## CH$_{2}$F$_{2}$ adsorbed on hydroxylated monoclinic HfO$_{2}$(-111) with 2.3 × 10¹⁴ terminal and 2.3 × 10¹⁴ bridging OH per cm², 0.76 intact molecules per nm²
ωB97M-V//r2SCAN+rVV10 results
remark: not checked against measurements
adsorption energy (negative if bound): -0.78 eV

## hexafluorobutadiene adsorbed on bare RuAl(110), coverage 1.00 per nm², intact
rev-vdW-DF2 results
remark: the same calculation in r2SCAN+rVV10 missed its lab check; at best metastable, as a reacted form is lower in r2SCAN+rVV10
adsorption energy (negative if bound): -2.45 eV